InGeF$_{3}$ (P2$_{1}$)
functional: r2SCAN+rVV10
Ge quadrupolar coupling magnitude: 90.1 MHz
maximum germanium nuclear quadrupole resonance (NQR) frequency: 15.0 MHz

Al$_{5}$Rh (I4/mcm)
functional: r2SCAN
nearest-neighbour bond length d(Rh–Al): 2.42 angstrom

Cu$_{3}$GeO$_{10}$P$_{2}$ (P2$_{1}$/m)
functional: r2SCAN
electron effective mass along b: 8.3 m_e
effective electron mass at 18° to the ab-plane normal: 16 m_e
m$_{e}$* (18° from [100]): 49 m_e

Ta6RhSn (Pm-3)
functional: r2SCAN
n(Sn 5p) per atom summed over filled states: 2.9
DOS-weighted average of E − E$_{F}$ over occupied Sn 5p states: -4.19 eV

TiCrPdO$_{6}$ (P4$_{2}$nm)
functional: r2SCAN
elastic stiffness constant C$_{11}$: 270 GPa
elastic stiffness constant C$_{12}$: 204 GPa
elastic stiffness constant C$_{13}$: 179 GPa
elastic stiffness constant C$_{33}$: 434 GPa
elastic stiffness constant C$_{44}$: 84.9 GPa
elastic stiffness constant C$_{66}$: 224 GPa

Li$_{2}$SeCl$_{6}$ (R$\bar{3}$)
functional: r2SCAN+rVV10 shifted to the HSE06 gap
direct optical absorption onset E$_{onset}$ at 1 μm⁻¹: 3.92 eV
computed energy difference ΔE (absorption onset minus band gap): 0.07 eV
direct optical absorption onset E$_{onset}$ at 10 μm⁻¹: 3.92 eV
α at 589 nm (direct transitions only): 0.00 per μm
ideal solar cell efficiency η (thickness L = 0.5 μm, direct absorption): 0.1 %

Cr$_{3}$MnO$_{8}$ (Cmc2$_{1}$)
functional: r2SCAN+U
effective density of states in the valence band at 300 K: 2.4e+20 per cm³
energy separation to the next valence band of the same spin: 0.00 eV
depth of the opposite-spin valence-band top below the VBM: 1.17 eV

Cs3Ba2US6 (C2/m)
functional: r2SCAN+rVV10 shifted to the HSE06 gap
direct optical absorption onset E$_{onset}$ at 1 μm⁻¹: 3.36 eV
computed energy difference ΔE (absorption onset minus band gap): 0.61 eV
direct optical absorption onset E$_{onset}$ at 10 μm⁻¹: 3.70 eV
α at 589 nm (direct transitions only): 0.00 per μm
ideal solar cell efficiency η (thickness L = 0.5 μm, direct absorption): 2.1 %

CoY$_{2}$P (Amm2)
functional: r2SCAN
enthalpy of formation: -0.92 eV/atom

Au$_{14}$AgGe (Amm2)
functional: r2SCAN
avg. Bader charge (Ag): 0.26 e
avg. Bader charge (Au): -0.05 e
avg. Bader charge (Ge): 0.44 e

La8CoNi2Ir (P2/m), 193Ir Mössbauer spectrum
functional: r2SCAN
δ$_{IS}$ (Ir, rel. to Ir metal): 3.51 mm/s

AlPt$_{3}$Fe$_{2}$ (Cmmm)
functional: r2SCAN
computed bandgap: 0.00 eV